At the HSE06 on r2SCAN geometries level, an O atom (bonded to 3 In; 3.39 Å from the defect) at an O vacancy (charge 0; the missing O was bonded to 3 In; nearest metals In at 1.7 Å, In at 2.0 Å, In at 2.6 Å, In at 3.8 Å and In at 3.8 Å) in amorphous In2O3 (remark: such values missed their lab check; a learned potential made the glass; it may ionize in a larger cell) shows a ¹⁷O quadrupolar coupling constant C_Q of 3.33 MHz. At the DFT (r2SCAN) level, an O atom (bonded to 1 In and 3 Zn at 1.94 to 2.22 Å) in amorphous oxide with a metal composition of In:Ga:Zn = 1:1:2 (defect-free, melt-quenched sample 1) (remark: such values missed their lab check; a learned potential made the glass) shows a ¹⁷O quadrupolar coupling constant C_Q of -1.46 MHz and an EFG asymmetry parameter η of 0.69. According to PBEsol ΔSCF on r2SCAN+rVV10 geometries, a surface Ir atom (bonded to 9 Ir, and to Cl of the adsorbate; level with the adsorbate-free surface's top heavy atom; one of 4 alike) beside reacted GaCl3 (split into Cl2Ga (on Ir) and Cl (on Ir)) on clean Ir(111) surface (adsorption density 0.98 nm⁻²) (remark: its lab check passed, but had no case like this; other products may be lower) has an Ir 4f7/2 binding energy (referenced to the Fermi level, calibrated to one measured line) of 60.49 eV and an Ir 4f7/2 CLS relative to the substrate component of -0.32 eV. According to transition-state theory on rev-vdW-DF2//r2SCAN+rVV10 (no better than guessing on published processes), the initial uptake of HfCl4 after the inhibitor butylphosphonic acid (100 Pa; a full layer wherever it stays) on clean copper (111) versus OH-terminated amorphous HfO₂ (6.7 OH/nm²) (precursor partial pressure 10 Pa) (remark: this method missed its lab check on sticking probabilities; first steps on ideal surfaces, not a film's selectivity; one patch of a glass that a learned potential made; the limits are for a further step that takes 1 s or no time; this approach missed its lab check on selectivity; uptake on Cu(111) is rough; uptake on HfO2 may be too high) has a lower limit of the common logarithm of the Cu(111)-to-HfO₂ uptake-rate ratio at 150 °C of -19.5, a lower limit of the common logarithm of the Cu(111)-to-HfO₂ uptake-rate ratio at 250 °C of -18.6, a lower limit of the common logarithm of the Cu(111)-to-HfO₂ uptake-rate ratio at 350 °C of -17.7, an upper limit of the common logarithm of the uptake rate on Cu(111) divided by that on HfO₂, 150 °C of -13.0, an upper limit of the common logarithm of the uptake rate on Cu(111) divided by that on HfO₂, 250 °C of -10.8 and an upper limit of the common logarithm of the uptake rate on Cu(111) divided by that on HfO₂, 350 °C of -9.0. According to r2SCAN-D4//ωB97X-D3(BJ), gaseous BH3(NCMe) (name: (acetonitrile)trihydridoboron) (remark: not checked against measurements) has a vertical ionization energy of 9.96 eV, an adiabatic ionization potential of 8.58 eV, an adiabatic EA of 0.23 eV and a vertical detachment energy (VDE) of the anion of 1.45 eV. At the optB88-vdW//r2SCAN+rVV10 level, an inhibitor layer of CF3C2H4SH (bound by CF3C2H4SH → C3H4SF3* + ½ H2) on clean W(110) surface (1.48 nm² supercell) (remark: r2SCAN+rVV10 missed its lab check on layers' densities and losses; its electronic state is in doubt) shows a reaction energy per newly adsorbed molecule as the surface density rises from 4 to 4.7 molecules/nm² of -2.17 eV, a reaction energy per newly adsorbed molecule as the surface density rises from 4.7 to 5.4 molecules/nm² of -1.42 eV, a reaction energy per newly adsorbed molecule as the surface density rises from 5.4 to 6.1 molecules/nm² of -1.88 eV and a reaction energy per newly adsorbed molecule as the surface density rises from 6.1 to 6.7 molecules/nm² of 3.09 eV. According to B3LYP-D4/C-PCM, the first transition state in the aqueous cleavage of the Ge-Si bond of Ge(SiH3)(OH)2-SiH3 (a cluster model of SiGe) by water (helped by H3PO4) (3 further explicit waters, etchant at 1 mol/L, direct path with no adduct; at this point: Ge-O forms, Ge-Si breaks and H transfer) has a Ge–Si(leaving group) distance of 3.574 Å, an imaginary-mode frequency ν_i (magnitude) of 52 cm⁻¹, a bond-forming Ge–O distance of 1.826 Å and an angle θ between the incipient bond and the bond to the leaving group (LG) of 164 deg. According to LAK on r2SCAN geometries, a Ga atom (neighbours O at 1.81, 1.84, 1.84 and 1.91 Å; nearest metal In at 2.93 Å; 2.99 Å from the defect) at interstitial H (charge 0; as H on metal; nearest metals Zn at 1.8 Å, Zn at 2.7 Å, Ga at 3.0 Å, Ga at 3.3 Å and Ga at 3.3 Å) in a-InGaZnO₄ (remark: a learned potential made the glass; this form is never the stable one in HSE06) has a s-projected atomic spin population (PAW sphere) of -0.001 electrons, a p-projected spin density integrated over the atomic PAW sphere of -0.002 electrons and a d spin density integrated over the atom's PAW sphere of 0.000 electrons. At the rev-vdW-DF2 level, Mo(N(CH3)2)3 adsorbed on Si-terminated tetragonal MoSi2(112) precovered with 15.7 Si per nm² (1.65 nm² cell) (remark: the surface itself rearranges; an adsorbed state may be short-lived; the search may have missed a lower arrangement of the layer; the layer is metastable) shows a minimum adsorbate–surface Mo–Si distance of 2.38 Å, a minimum adsorbate–surface N–Si distance of 1.82 Å, a maximum Mo-N bond length within the adsorbate of 2.48 Å and an intra-adsorbate C–N bond length of 1.47 Å. According to ωB97M-V/SMD//B3LYP-D4, the aqueous cleavage of the Ti-O bond of TiF3-OTi(OH)3 (a cluster model of TiO2) by HF2⁻ (3 further explicit waters, etchant at 1 mol/L, a path on which the metal first binds the new group) (remark: this method missed its lab check; includes the metal's uptake of water; the metal may hold too few waters; forms with a further bridge, which can be much lower, were left out) has a Gibbs free energy of association of the separated reactants into the reactant complex at 25 °C of -29.0 kJ mol⁻¹, a relative Gibbs energy of TS1 (Ti-F bond forming and H transfer, 25 °C, separated reactants taken as zero) of -5.0 kJ mol⁻¹, a ΔG for forming the first intermediate, with the bond unbroken and a new non-water ligand on the metal, from the separate reactants at 25 °C of -47.4 kJ mol⁻¹, a Gibbs free energy of TS2 (Ti–F bond formation with H transfer) relative to the separated reactants at 25 °C of -30.3 kJ mol⁻¹, a free energy of intermediate 2, with the bond unbroken and a new non-aqua ligand on the metal centre, relative to the isolated reactants at 25 °C of -67.7 kJ mol⁻¹ and a Gibbs free energy of TS3 (H transfer) relative to the separated reactants at 25 °C of -61.4 kJ mol⁻¹. According to r2SCAN+rVV10, the reaction La(CH3)* + 2 F* → La vacancy + LaF2(CH3)(g) at a top La atom (originally bonded to 9 F) on LaF₃(0001) (1.33 nm² surface cell) (remark: not checked against measurements) has an E_des of the etch product of 6.13 eV. At the r2SCAN+rVV10 level, Ta(110) with Zr in a quarter of its top layer (remark: the slab's magnetism may be an artefact; the added element's arrangement is assumed) shows an E_d − E_F (outermost-layer Ta atoms) of 1.26 eV and an E_d − E_F (outermost-layer Zr atoms) of 1.73 eV. At the ωB97M-V/SMD//B3LYP-D4 with 12 explicit outer waters level, the aqueous equilibrium [Ru(H2O)6]³⁺ ⇌ [Ru(OH)(H2O)5]²⁺ + H⁺ (remark: this method missed its lab check; the method's mean absolute error on like measurements is 1.6 log units) shows an acidity constant pK_a at 25 °C of -0.3 and a standard molar Gibbs energy of reaction at 25 °C of -1.8 kJ mol⁻¹. At the r2SCAN+rVV10 level, a free-standing (100) film of 3 cation layers cut from body-centred tetragonal (P42/mnm) AlN (indexed with a = 5.3 Å, b = 5.3 Å, c = 3.1 Å, no adsorbates) (remark: not checked against measurements) shows a surface energy σ (mean of both faces) of 1.89 J/m^2, an energy relative to bulk wurtzite (P63mc) of 713.1 meV per cation, an energy of the crystal that it was cut from relative to the bulk wurtzite (P63mc) phase of 71.5 meV per cation and an unsigned vacuum potential jump ΔV_vac between opposite faces of 0.00 eV. According to ωB97M-V//ωB97X-D3(BJ), the gas-phase dissociation HfCl3(NEtMe)⁺ → HfCl2(NEtMe)⁺ (rearranged) + Cl (remark: not checked against measurements) has a fragmentation energy at 0 K of 3.32 eV. At the DFT-LDA level, O-deficient, La-doped monoclinic Hf₀.₅Zr₀.₅O₂ (P21/c), 12.5% of cation sites holding La and 3.12% of O sites empty for charge neutrality (film constrained in plane to the (111) net of the polar phase, biaxially strained by +2%, own lowest-energy orientation, alloy modeled by one Hf₁₄Zr₁₄La₄O₆₂ SQS) (remark: not checked against measurements) shows a direction-averaged clamped-strain static permittivity of 20.9, a clamped out-of-plane static dielectric constant, long axis tilted ~55° and 2-fold axis ~55° from the film normal, the normal lying within the obtuse angle of 20.8, a mean high-frequency relative permittivity of 5.19, a smallest principal value of ε_r^S (static) of 18.7, an intermediate principal value of the clamped static dielectric tensor of 21.5 and a highest principal static relative permittivity at constant strain of 22.5. According to HSE06 on r2SCAN+rVV10 geometries, an unsupported (010) nanosheet comprising 6 cationic layers of orthorhombic Pca21-ZrO₂ (polar axis along c, 1 H₂O adsorbed on each surface per 27 Å² cell) (remark: not checked against measurements; sensitive to the arrangement of H; the k-mesh can miss a band edge) has a mean electron affinity χ of the two faces, referenced to the bulk conduction band minimum of 2.21 eV. At the PBE0-D3(BJ)//ωB97X-D3(BJ) level, dissociative electron capture by gaseous (CH₂SiH₃)₂ to give CH₂SiH₃⁻ and CH₂SiH₃ (parent molecule: 1,4-disilabutane) (remark: not checked against measurements) shows a thermochemical threshold at 0 K of 2.55 eV. At the DD-PBE0 on HSE06 geometries level, C on O's site next to a vacancy of O in HfZrO4 [Pc] (polar orthorhombic phase, Hf and Zr in alternate (001) planes, charge +1, spin 1/2, on the O site with 2 Hf and 2 Zr at a mean 2.19 Å and the O site with 2 Hf and 2 Zr at a mean 2.19 Å, about C1 symmetry, nucleus: Zr with 6 O at 2.06 to 2.37 Å and 1 C at 2.45 Å, 2.45 Å from the atom with the most spin) (remark: this charge is never the stable one) shows a ⁹¹Zr quadrupole coupling constant C_Q of -17.8 MHz and a N↑ − N↓ in the atom's Voronoi cell of 0.041 electrons. According to ωB97M-V//ωB97X-D3(BJ), the electron-induced dipolar dissociation of gaseous MoO(NH₂)₂ into O⁻ and Mo(NH₂)₂⁺ (remark: not checked against measurements; a ground state's spin is unsure) has a thermochemical threshold at 0 K of 11.89 eV. According to r2SCAN on HSE06 geometries, substitutional Ge on the Al site (Ge(Al)) in alpha-Al₂O₃ [R-3c] (spin-1/2 center with charge 0 and roughly C3 symmetry) (remark: this charge is never the stable one) has a combined contribution of all aluminum atoms to the net spin magnetisation of 0.01 electrons, a combined contribution of all germanium atoms to the net spin magnetisation of 0.39 electrons and a combined contribution of all oxygen atoms to the net spin magnetisation of 0.59 electrons. According to r2SCAN on r2SCAN+rVV10 geometries, the reaction Si-N + HF → Si-F + H-N of one molecule with one Si-N bond in amorphous SiOCN (hydrogen content 11 at.%, cell composition Si₄₀O₄₀N₁₈C₁₀H₁₄) (one site chosen for a low TS energy: bond length 1.73 Å, Si under attack bound to 3 O and 1 N, departing N bound to 1 H and 2 Si at 116° and 116° from the bond) (remark: barely checked against measurements; the glass is a bond-switching model; probably about 0.2 eV too low, to judge by coupled cluster on molecules; the highest of 2 saddles) has a transition-state energy relative to the gas-phase molecule and pristine glass of 0.01 eV and a reaction barrier measured from the molecule's most stable state beside the bond of 0.71 eV. According to r2SCAN+rVV10//rev-vdW-DF2, the elementary step *CNH₂ → *CNH + *H on the Si/Ti-terminated (131) facet of TiSi₂ (C54 structure, a < b < c) (remark: the same calculation in rev-vdW-DF2 missed its lab check) has an activation energy from the adsorbed reactant of 1.34 eV. According to LAK, Li₂AuBi [F-43m] (at the r2SCAN equilibrium geometry) (remark: the lattice has imaginary phonons at 295 K in one or more functionals) has a ρ₀λ figure of merit in the constant-mean-free-path approximation of 40.2 ×10⁻¹⁶ Ω m².